Calculated properties

formula; space group; case; theory; result
MgCoGa; P4/nmm; (001) surface; r2SCAN; surface energy γ 0.65 J/m²
Ge5Hf4Se5; #139; -; r2SCAN+rVV10; bulk modulus K 95 GPa
IMg2Sb3; #15; -; r2SCAN+rVV10; bulk modulus K 28 GPa
LiLuHf4Zr15O39; P1; -; HSE06; calculated minimum direct band gap 2.13 eV
Hf2O6Th; #14; -; r2SCAN; "optical permittivity ε_opt 4.54; lowest optical phonon frequency ω_opt(Γ) 50 cm⁻¹; frequency of the highest optical mode at the Γ point (LO–TO splitting included) 779 cm⁻¹"
Mg3Mn2Ti5N10; P21/m; -; r2SCAN; "ρ_calc 4.88 g/cc; energy relative to competing phases 7 meV atom⁻¹; E_coh 5.59 eV/atom; DOS at the Fermi level 0.22 per eV per atom"
CaMg4O5; #87; -; r2SCAN; net magnetic moment μ 0.00 Bohr magnetons per atom
I4Mg2SeSn; #63; -; r2SCAN; ΔEf -0.94 eV/atom